DFT results

Formula & Space group & System & Functional & Remark & Shortest interatomic distance to Ta at the core in charge state 0 [Å] & Löwdin atomic charge of Ta at the dislocation core (defect charge state 0) [e] & Hirshfeld magnetic moment of Ta at the dislocation core in charge state 0 [μ_B] & Separation between the most favourable binding site and the centre of the dislocation core in charge state 0 [Å] & Percentage excess in Voronoi volume, in the pristine core, at its preferred site in charge state 0 [%] \\
\hline
Si & Fd-3m & Ta on Si's site at the Lomer edge dislocation, Burgers vector 1/2⟨110⟩, line along ⟨110⟩, glide plane (001), core structure: 5/7 ring, one defect per 15.4 Å of line & r²SCAN & the crystal between the cell's cores is strongly sheared & 2.49 & 0.47 & 0.54 & 4.3 & 1.9 \\